Within DFT (r2SCAN), the Mo_Ru-O_i pair in Ru (space group P63/mmc) (96-site supercell, pair distance 1.92 Å, no shared host neighbors, O coordinated to 3 Ru) is found to have a nearest O–Ru separation of 1.87 Å.